Computed values

SrLiSb (space group #62), at 600 kelvin by r²SCAN+rVV10 → lattice thermal conductivity within one 100 nm grain (a) 1.3 W/(m K), lattice thermal conductivity within one 100 nm grain (b) 1.6 W/(m K), lattice thermal conductivity within one 100 nm grain (c) 1.1 W/(m K)
CuPbAsO4 (space group #2), at 300 kelvin by r2SCAN → lattice thermal conductivity within one 100 nm grain (a) 1.5 W/(m K), lattice thermal conductivity within one 100 nm grain (b) 1.2 W/(m K), lattice thermal conductivity within one 100 nm grain (c) 1.3 W/(m K)
SrCd2Sb2 (space group P-3m1), at 300 K by r²SCAN+rVV10 → lattice thermal conductivity within one 100 nm grain (a) 1.9 W/(m K), lattice thermal conductivity within one 100 nm grain (b) 1.9 W/(m K), lattice thermal conductivity within one 100 nm grain (c) 1.1 W/(m K)
BaBi3Fe3TiO12 (space group R3), at 300 K by r²SCAN+U → lattice thermal conductivity within one 100 nm grain (a) 1.6 W/(m K), lattice thermal conductivity within one 100 nm grain (b) 1.6 W/(m K), lattice thermal conductivity within one 100 nm grain (c) 1.4 W/(m K)